compound, space group, case, theory, substitutional energy [eV]
orthorhombic TiNbB2, #38, "Mo atom occupying a Nb lattice site (MoNb), substitution level 1/7", SevenNet-l3i5 (machine-learned potential), 0.09
monoclinic ordered Al1.5Ga0.5O3, #8, "Zn atom occupying an Al lattice site (ZnAl) (site 1 of 3), substitution level 1/9", MACE-MPA-0 (machine-learned potential), 5.20